DFT results

compound; symmetry; method; result
triclinic Rh2IrZn9; P-1; DFT-r2SCAN; "principal component of the electric field gradient at the iridium site 10.4 ×10²¹ V/m²; electric field gradient asymmetry η at the iridium nucleus 0.77; unsigned quadrupole coupling constant (QCC) of Ir 205 MHz; highest NQR transition frequency for Ir 112 MHz"
orthorhombic PdCu2Au; Pmmn; DFT-r2SCAN; "principal component of the electric field gradient at the gold site -5.11 ×10²¹ V/m²; electric field gradient asymmetry η at the gold nucleus 0.19"
trigonal Y2HgI6; P-31m; r2SCAN+rVV10; "principal component of the electric field gradient at the mercury site -2.53 ×10²¹ V/m²; electric field gradient asymmetry η at the mercury nucleus 0.00; unsigned quadrupole coupling constant (QCC) of Hg 23.7 MHz; highest NQR transition frequency for Hg 11.8 MHz"
orthorhombic RhPdPt; Pmmn; DFT-r2SCAN; "principal component of the electric field gradient at the platinum site 1.37 ×10²¹ V/m²; electric field gradient asymmetry η at the platinum nucleus 0.05"
orthorhombic CmRhIr; Imma; DFT-r2SCAN; "principal component of the electric field gradient at the iridium site -21.2 ×10²¹ V/m²; electric field gradient asymmetry η at the iridium nucleus 0.17; unsigned quadrupole coupling constant (QCC) of Ir 419 MHz; highest NQR transition frequency for Ir 210 MHz"
MnPd2Au; P4/mmm; DFT-r2SCAN; "principal component of the electric field gradient at the gold site -8.54 ×10²¹ V/m²; electric field gradient asymmetry η at the gold nucleus 0.00; unsigned quadrupole coupling constant (QCC) of Au 113 MHz; highest NQR transition frequency for Au 56.5 MHz"
orthorhombic PbGdAuTe3; Cmcm; r2SCAN+rVV10; "principal component of the electric field gradient at the gold site 5.85 ×10²¹ V/m²; electric field gradient asymmetry η at the gold nucleus 0.75; unsigned quadrupole coupling constant (QCC) of Au 77.4 MHz; highest NQR transition frequency for Au 42.1 MHz"
orthorhombic ZrAgAu2; Pmmn; DFT-r2SCAN; "principal component of the electric field gradient at the gold site 7.00 ×10²¹ V/m²; electric field gradient asymmetry η at the gold nucleus 0.30; unsigned quadrupole coupling constant (QCC) of Au 92.5 MHz; highest NQR transition frequency for Au 47.0 MHz"
MnRh14Ir; P4/mmm; DFT-r2SCAN; "principal component of the electric field gradient at the iridium site 1.39 ×10²¹ V/m²; electric field gradient asymmetry η at the iridium nucleus 0.00"
rhombohedral Pd3PtAl3Si; R3; DFT-r2SCAN; "principal component of the electric field gradient at the platinum site -3.75 ×10²¹ V/m²; electric field gradient asymmetry η at the platinum nucleus 0.00"
hexagonal Zr3Nb2Ir3; P63/mcm; DFT-r2SCAN; "principal component of the electric field gradient at the iridium site -3.04 ×10²¹ V/m²; electric field gradient asymmetry η at the iridium nucleus 0.88; unsigned quadrupole coupling constant (QCC) of Ir 59.9 MHz; highest NQR transition frequency for Ir 33.6 MHz"
SrAuZn2Al; I4mm; DFT-r2SCAN; "principal component of the electric field gradient at the gold site -6.51 ×10²¹ V/m²; electric field gradient asymmetry η at the gold nucleus 0.00"